Pt₂Si [I4/mmm], isolated [100] nanowire with a diameter of 0.45 nm, made, 4 atoms per repeat, as Pt2Si2 | RPBE on rescaled r²SCAN geometries (remark: this method missed its lab check on elements' work functions; counted from a Fermi level inside its gap) | Φ: 4.94 eV